Calculations on tetragonal Cu$_{2}$AlN$_{2}$I (space group I$\bar{4}$m2, No. 119) with PET-OMAD-S (machine-learned potential) yield a Voigt–Reuss–Hill shear modulus of 41.68 GPa, a VRH-averaged elastic modulus E of 113.2 GPa, an elastic modulus C$_{11}$ of 222.1 GPa, an elastic modulus C$_{12}$ of 155.3 GPa, an elastic modulus C$_{13}$ of 89.45 GPa and an elastic modulus C$_{33}$ of 145.8 GPa.
Calculations on rhombohedral FePdSi$_{4}$ (space group R$\bar{3}$m, No. 166) with SevenNet-l3i5 (machine-learned potential) yield a Voigt–Reuss–Hill shear modulus of 17.39 GPa, a VRH-averaged elastic modulus E of 50.08 GPa, an elastic modulus C$_{11}$ of 157.9 GPa, an elastic modulus C$_{12}$ of 136.4 GPa, an elastic modulus C$_{13}$ of 119.2 GPa and an elastic modulus C$_{33}$ of 179.1 GPa.
Calculations on monoclinic HfPt$_{2}$Se$_{6}$ (space group C2/m, No. 12) with MACE-MPA-0+D3(BJ) (machine-learned potential) yield a Voigt–Reuss–Hill shear modulus of 18.44 GPa and a VRH-averaged elastic modulus E of 48.55 GPa.
Calculations on monoclinic Ga$_{2}$AlP$_{2}$As (space group Cm, No. 8) with SevenNet-0 (machine-learned potential) yield a Voigt–Reuss–Hill shear modulus of 32.21 GPa and a VRH-averaged elastic modulus E of 84.54 GPa.
With PBE, we obtain for Na2LiRh3O6 (space group C2/m) a Voigt–Reuss–Hill shear modulus of 60.38 GPa, a VRH-averaged elastic modulus E of 154.8 GPa, a maximum zone-centre phonon frequency ω$_{max}$ of the modelled cell of 530.5 1/cm, a ΔH$_{mix}$ relative to NaRhO$_{2}$ (R$\bar{3}$m) and LiRhO$_{2}$ (R$\bar{3}$m) of 14.34 meV per atom, a Hill-averaged Poisson ratio of 0.282 and a v$_{L}$ (polycrystal) of 5.806 km/s.
Calculations on rhombohedral InGaSeTe (space group R3m, No. 160) with MACE-MPA-0+D3(BJ) (machine-learned potential) yield a Voigt–Reuss–Hill shear modulus of 16.78 GPa, a VRH-averaged elastic modulus E of 41.70 GPa, an elastic modulus C$_{11}$ of 56.41 GPa, an elastic modulus C$_{12}$ of 18.36 GPa, an elastic modulus C$_{13}$ of 12.38 GPa and an elastic modulus C$_{33}$ of 45.95 GPa.
Calculations on Li3Mg (space group Fm-3m) with PET-OMAD-S (machine-learned potential) yield a Voigt–Reuss–Hill shear modulus of 6.86 GPa, a VRH-averaged elastic modulus E of 18.33 GPa, a ΔH$_{mix}$ from the Im$\bar{3}$m end members Li and Mg of -31.85 meV per atom and a Hill-averaged Poisson ratio of 0.336.
Calculations on rock-salt YN (space group Fm-3m) with LDA yield a Voigt–Reuss–Hill shear modulus of 135.6 GPa, a VRH-averaged elastic modulus E of 326.6 GPa, an elastic modulus C$_{11}$ of 381.2 GPa, an elastic modulus C$_{12}$ of 85.94 GPa, an elastic modulus C$_{44}$ of 128.1 GPa and a Hill-averaged Poisson ratio of 0.205.
With PET-OMAD-S+D3(BJ) (machine-learned potential), we obtain for monoclinic Mo$_{3}$S$_{4}$Se$_{2}$ (space group Cm, No. 8) a Voigt–Reuss–Hill shear modulus of 50.64 GPa, a VRH-averaged elastic modulus E of 125.0 GPa and a Hill-averaged Poisson ratio of 0.234.
Calculations on trigonal SnSi$_{2}$Ge$_{3}$ (space group P3m1, No. 156) with PBE yield a Voigt–Reuss–Hill shear modulus of 41.91 GPa, a VRH-averaged elastic modulus E of 102.5 GPa, an elastic modulus C$_{11}$ of 120.5 GPa, an elastic modulus C$_{12}$ of 35.33 GPa, an elastic modulus C$_{13}$ of 27.18 GPa and an elastic modulus C$_{33}$ of 134.4 GPa.
With MACE-MPA-0 (machine-learned potential), we obtain for monoclinic Y$_{2}$TaNbO$_{8}$ (space group C2, No. 5) a Voigt–Reuss–Hill shear modulus of 62.63 GPa, a VRH-averaged elastic modulus E of 163.7 GPa, a maximum zone-centre phonon frequency ω$_{max}$ of the modelled cell of 774.5 1/cm, a ΔH$_{mix}$ relative to YTaO$_{4}$ (C2/c) and YNbO$_{4}$ (C2/c) of 0.605 meV per atom, a Hill-averaged Poisson ratio of 0.307 and a v$_{L}$ (polycrystal) of 5.979 km/s.
With r2SCAN, we obtain for monoclinic Al$_{2}$Ga$_{2}$AsPSb$_{2}$ (space group Pm, No. 6) a Voigt–Reuss–Hill shear modulus of 39.52 GPa, a VRH-averaged elastic modulus E of 98.64 GPa, a maximum zone-centre phonon frequency ω$_{max}$ of the modelled cell of 375.0 1/cm, a ΔH$_{mix}$ relative to AlGaPSb (Pm) and AlGaAsSb (Pm) of 2.017 meV per atom, a Hill-averaged Poisson ratio of 0.248 and a hardness (Vickers, empirical estimate) of 5.967 GPa.
Calculations on triclinic CaAl$_{2}$Ga$_{2}$O$_{7}$ (space group P$\bar{1}$, No. 2) with MACE-MPA-0+D3(BJ) (machine-learned potential) yield a Voigt–Reuss–Hill shear modulus of 39.66 GPa, a VRH-averaged elastic modulus E of 105.6 GPa, a maximum zone-centre phonon frequency ω$_{max}$ of the modelled cell of 843.0 1/cm, a ΔH$_{mix}$ relative to CaGa$_{4}$O$_{7}$ (C2/c) and CaAl$_{4}$O$_{7}$ (C2/c) of 3.639 meV per atom, a Hill-averaged Poisson ratio of 0.332 and a v$_{L}$ (polycrystal) of 6.581 km/s.
Calculations on orthorhombic Pd$_{2}$GeSi (space group Pmc2$_{1}$, No. 26) with MACE-MPA-0 (machine-learned potential) yield a Voigt–Reuss–Hill shear modulus of 49.78 GPa, a VRH-averaged elastic modulus E of 131.6 GPa, a Hill-averaged Poisson ratio of 0.322, a v$_{L}$ (polycrystal) of 4.757 km/s, a transverse wave speed c$_{T}$ in a polycrystalline solid of 2.436 km/s and a Debye temperature from elastic constants of 325.7 K.
Calculations on cubic CsRbPtI$_{6}$ (space group F$\bar{4}$3m, No. 216) with PBEsol yield a Voigt–Reuss–Hill shear modulus of 5.97 GPa, a VRH-averaged elastic modulus E of 15.35 GPa, a maximum zone-centre phonon frequency ω$_{max}$ of the modelled cell of 182.5 1/cm, a ΔH$_{mix}$ relative to Rb$_{2}$PtI$_{6}$ (Fm$\bar{3}$m) and Cs$_{2}$PtI$_{6}$ (Fm$\bar{3}$m) of 0.501 meV per atom, a Hill-averaged Poisson ratio of 0.285 and a v$_{L}$ (polycrystal) of 1.893 km/s.
With MACE-MPA-0 (machine-learned potential), we obtain for rhombohedral KBiO$_{3}$ (space group R$\bar{3}$, No. 148) a Voigt–Reuss–Hill shear modulus of 20.75 GPa, a VRH-averaged elastic modulus E of 54.02 GPa, an elastic modulus C$_{11}$ of 95.30 GPa, an elastic modulus C$_{12}$ of 47.23 GPa, an elastic modulus C$_{13}$ of 16.73 GPa and an elastic modulus C$_{33}$ of 70.58 GPa.
With MACE-MPA-0 (machine-learned potential), we obtain for monoclinic In$_{2}$Al$_{3}$P$_{2}$As$_{3}$ (space group Cm, No. 8) a Voigt–Reuss–Hill shear modulus of 31.89 GPa, a VRH-averaged elastic modulus E of 83.80 GPa, a maximum zone-centre phonon frequency ω$_{max}$ of the modelled cell of 408.2 1/cm, a Hill-averaged Poisson ratio of 0.314, a hardness (Vickers, empirical estimate) of 4.816 GPa and a v$_{L}$ (polycrystal) of 5.382 km/s.
With MEAM (force field), we obtain for FeCoNi (space group Imm2) a Voigt–Reuss–Hill shear modulus of 75.88 GPa and a VRH-averaged elastic modulus E of 202.1 GPa. Experimentally, FeCoNi (Fm-3m) has a shear modulus of 60 GPa (polycrystal). Experimentally, FeCoNi (fcc, Fm-3m) has a Young's modulus of 162.3 GPa (tensile test).
With PBE, we obtain for InAlO3 (space group R3c) a Voigt–Reuss–Hill shear modulus of 94.38 GPa, a VRH-averaged elastic modulus E of 238.4 GPa, an elastic modulus C$_{11}$ of 351.5 GPa, an elastic modulus C$_{12}$ of 142.9 GPa and an elastic modulus C$_{13}$ of 81.35 GPa.
Calculations on cubic SnSi$_{7}$C$_{8}$ (space group F$\bar{4}$3m, No. 216) with MACE-MPA-0 (machine-learned potential) yield a Voigt–Reuss–Hill shear modulus of 137.2 GPa, a VRH-averaged elastic modulus E of 334.7 GPa, an elastic modulus C$_{11}$ of 312.2 GPa, an elastic modulus C$_{12}$ of 142.7 GPa, an elastic modulus C$_{44}$ of 189.4 GPa and a maximum zone-centre phonon frequency ω$_{max}$ of the modelled cell of 829.3 1/cm.
With PBE, we obtain for cubic spinel ZnIn$_{2}$O$_{4}$ a Voigt–Reuss–Hill shear modulus of 58.13 GPa, a VRH-averaged elastic modulus E of 152.5 GPa, an elastic modulus C$_{11}$ of 194.7 GPa, an elastic modulus C$_{12}$ of 105.0 GPa, an elastic modulus C$_{44}$ of 69.14 GPa and a Hill-averaged Poisson ratio of 0.312.
With Stillinger-Weber (force field), we obtain for tetragonal Cd$_{2}$TeS (space group P$\bar{4}$m2, No. 115) a Voigt–Reuss–Hill shear modulus of 26.36 GPa, a VRH-averaged elastic modulus E of 67.05 GPa, a ΔH$_{mix}$ relative to CdTe (F$\bar{4}$3m) and CdS (F$\bar{4}$3m) of 37.15 meV per atom, a Hill-averaged Poisson ratio of 0.272, a v$_{L}$ (polycrystal) of 3.917 km/s and a transverse wave speed c$_{T}$ in a polycrystalline solid of 2.193 km/s.
Calculations on monoclinic Ru$_{3}$Ga$_{4}$ (space group C2/m, No. 12) with MACE-MPA-0 (machine-learned potential) yield a Voigt–Reuss–Hill shear modulus of 33.92 GPa and a VRH-averaged elastic modulus E of 89.57 GPa.
Calculations on orthorhombic Zn$_{2}$SiO$_{4}$ (space group Pbam, No. 55) with rigid-ion Morse (force field) yield a Voigt–Reuss–Hill shear modulus of 92.56 GPa, a VRH-averaged elastic modulus E of 240.8 GPa, a Hill-averaged Poisson ratio of 0.301, a v$_{L}$ (polycrystal) of 7.509 km/s, a transverse wave speed c$_{T}$ in a polycrystalline solid of 4.008 km/s and a Debye temperature from elastic constants of 636.7 K. As measured, Zn2SiO4 (willemite, R-3) has a Debye temperature of 815 K (298 K, calorimetric, effective value from room-temperature heat capacity).
With PBE, we obtain for orthorhombic NaLiH$_{4}$O$_{2}$Cl$_{2}$ (space group Cmcm, No. 63) a Voigt–Reuss–Hill shear modulus of 11.50 GPa, a VRH-averaged elastic modulus E of 29.17 GPa, a maximum zone-centre phonon frequency ω$_{max}$ of the modelled cell of 3396 1/cm, a Hill-averaged Poisson ratio of 0.268, a v$_{L}$ (polycrystal) of 4.582 km/s and a transverse wave speed c$_{T}$ in a polycrystalline solid of 2.579 km/s.
With MACE-MPA-0+D3(BJ) (machine-learned potential), we obtain for monoclinic Y$_{2}$GeSiO$_{7}$ (space group Cm, No. 8) a Voigt–Reuss–Hill shear modulus of 49.51 GPa, a VRH-averaged elastic modulus E of 131.6 GPa, a maximum zone-centre phonon frequency ω$_{max}$ of the modelled cell of 968.6 1/cm, a Hill-averaged Poisson ratio of 0.329, a v$_{L}$ (polycrystal) of 6.725 km/s and a transverse wave speed c$_{T}$ in a polycrystalline solid of 3.396 km/s.
Calculations on hexagonal LaYRu$_{6}$B$_{4}$ (space group P6/mmm, No. 191) with MACE-MPA-0 (machine-learned potential) yield a Voigt–Reuss–Hill shear modulus of 67.30 GPa, a VRH-averaged elastic modulus E of 179.5 GPa, an elastic modulus C$_{11}$ of 264.3 GPa, an elastic modulus C$_{12}$ of 148.9 GPa, an elastic modulus C$_{13}$ of 111.2 GPa and an elastic modulus C$_{33}$ of 348.4 GPa.
With MACE-MPA-0 (machine-learned potential), we obtain for hexagonal TaMoC$_{2}$ (space group P$\bar{6}$m2, No. 187) a Voigt–Reuss–Hill shear modulus of 113.0 GPa, a VRH-averaged elastic modulus E of 306.9 GPa, an elastic modulus C$_{11}$ of 539.5 GPa, an elastic modulus C$_{12}$ of 235.6 GPa, an elastic modulus C$_{13}$ of 260.6 GPa and an elastic modulus C$_{33}$ of 686.9 GPa.
Calculations on ZrHfCN (space group I-4m2) with PET-OMAD-S (machine-learned potential) yield a Voigt–Reuss–Hill shear modulus of 161.2 GPa, a VRH-averaged elastic modulus E of 393.9 GPa, a maximum zone-centre phonon frequency ω$_{max}$ of the modelled cell of 616.3 1/cm and a ΔH$_{mix}$ relative to ZrHfN$_{2}$ (P4/mmm) and ZrHfC$_{2}$ (P4/mmm) of -76.94 meV per atom.
Calculations on orthorhombic Ti$_{2}$N$_{2}$O (space group Cmc2$_{1}$, No. 36) with PBEsol yield a Voigt–Reuss–Hill shear modulus of 27.99 GPa, a VRH-averaged elastic modulus E of 76.90 GPa, a Hill-averaged Poisson ratio of 0.374, a v$_{L}$ (polycrystal) of 6.971 km/s and a transverse wave speed c$_{T}$ in a polycrystalline solid of 3.130 km/s.
Calculations on GaVC2 (space group P6_3mc) with PBEsol yield a Voigt–Reuss–Hill shear modulus of 56.70 GPa, a VRH-averaged elastic modulus E of 153.3 GPa, an elastic modulus C$_{11}$ of 291.0 GPa, an elastic modulus C$_{12}$ of 165.2 GPa and an elastic modulus C$_{13}$ of 116.3 GPa.
Calculations on orthorhombic WMoSi$_{4}$ (space group Imma, No. 74) with SevenNet-0 (machine-learned potential) yield a Voigt–Reuss–Hill shear modulus of 59.60 GPa and a VRH-averaged elastic modulus E of 163.5 GPa.